Computed values

With HSE06 hybrid DFT, we obtain for Rb₃PmF₆ (rubidium promethium fluoride) (P2₁/c, no. 14) (remark: 4f levels left out) a calculated min. direct gap of 8.30 eV.
With r2SCAN meta-GGA, we obtain for intermetallic MgCu₂Ga (P6₃/mmc, no. 194) a bandwidth of hyperbolic dispersion of 0.11 eV and a mean ε2 over 800–2500 nm (interband only, no Drude term) of 14.